DFT results

* Na3Rh(NO2)6 (sodium hexanitrorhodate(III)) (space group No. 166): r²SCAN nearest neighbours (N–O) 1.23 Å, nearest neighbours (Rh–N) 2.07 Å, nearest neighbours (Na–O) 2.32 Å
* AgZn2GaS4 (silver zinc gallium sulfide) (space group No. 121): r²SCAN bulk over shear modulus 2.64, longitudinal sound speed 5.04 km/s, transverse sound speed 2.53 km/s, mean sound speed 2.83 km/s, Debye temperature 308 K, minimum lattice thermal conductivity 0.75 W/(m K)
* Li6NiH8 (space group Fm-3m): r²SCAN energy of formation -0.39 eV/atom
* Y2IrGe (yttrium iridium germanide) (space group No. 11): r²SCAN width of hyperbolic range 0.00 eV, mean interband ε2 from 800 to 2500 nm 34
* LiSc2MgHg4 intermetallic (space group No. 166): r²SCAN states at Fermi level with spin-orbit coupling 0.39 per eV per atom
* Cr3Ni3Rh2 intermetallic (space group No. 71): r²SCAN nearest neighbours (Ni–Ni) 2.52 Å, nearest neighbours (Cr–Ni) 2.53 Å, nearest neighbours (Cr–Cr) 2.56 Å, nearest neighbours (Cr–Rh) 2.58 Å
* Cs2Ni3PdF12 (cesium nickel palladium fluoride) (space group No. 166): r2SCAN+U magnetisation 0.084 T
* CeIn2GaBr6 (cerium indium gallium bromide) (space group No. 14): r2SCAN+U volume 35.5 Å³/atom
* OsOF5 (osmium oxide pentafluoride) (space group No. 33): r2SCAN+rVV10 sizes of spin moments (with spin-orbit coupling, Os) 0.35 μB, net spin moment (with spin-orbit coupling) 0.97 μB per formula unit
* C14H10N2O (space group No. 2): r2SCAN+rVV10 energy of formation -0.07 eV/atom
* Y2MnRu3 intermetallic (space group No. 166): r²SCAN plasma frequency 3.73 eV, rms Fermi velocity 3.50 ×10⁵ m/s, resistivity times mean free path 14.6 ×10⁻¹⁶ Ω m², lowest plasma frequency 2.17 eV, highest plasma frequency 4.30 eV, resistivity times mean free path along best axis 11.3 ×10⁻¹⁶ Ω m²
* Sc2Se (space group P63/mmc): r²SCAN electrons per atom (filled shells, Sc 3d) 1.8, band centre from the Fermi level (filled shells, Sc 3d) -1.79 eV, electrons per atom (filled shells, Se 4p) 4.8, band centre from the Fermi level (filled shells, Se 4p) -4.55 eV
* Sc8CuAg2 intermetallic (space group No. 12): r²SCAN elastic constant (C11) 119 GPa, elastic constant (C12) 41.5 GPa, elastic constant (C13) 50.3 GPa, elastic constant (C22) 128 GPa, elastic constant (C23) 47.4 GPa, elastic constant (C33) 116 GPa
* RhPt3Si4 (rhodium platinum silicide) (space group No. 6): r²SCAN states at Fermi level with spin-orbit coupling 0.23 per eV per atom, cohesive energy with spin-orbit coupling 5.67 eV/atom
* Hf2Rh3Sn (space group P-3m1): r²SCAN (remark: metallic, and in good metals electrons carry most of the heat) bulk over shear modulus 6.59, longitudinal sound speed 4.13 km/s, transverse sound speed 1.47 km/s, mean sound speed 1.67 km/s, Debye temperature 192 K, minimum lattice thermal conductivity 0.59 W/(m K)
* Sc6BiAs2Te3 (space group C2/m): r²SCAN states at Fermi level with spin-orbit coupling 0.39 per eV per atom